| Formula | System | Theory | Remark | Common logarithm of the rate per bond in s⁻¹ at sorption equilibrium with 1 bar of gas at 400 °C | Common logarithm of the rate per bond in s⁻¹ at sorption equilibrium with 1 bar of gas at 900 °C |
|---|---|---|---|---|---|
| MgSiO3 with an amorphous structure | reaction Mg-O + NH3 → Mg-NH2 + H-O of one molecule with one Mg-O bond, single typical site, bond length 2.09 Å, first shell of target Mg: 5 O, of leaving O: 1 Si and 3 Mg, angles to the bond at O: 91°, 95°, 104° | transition-state theory on r2SCAN+rVV10 | not checked against measurements; a learned potential made the glass; other bonds change too; the search is unsure in glasses with a metal; rough, as the saddle's unstable mode wasn't resolved; a higher saddle may lie on the way; no tunnelling or back reaction | -14.6 | -6.5 |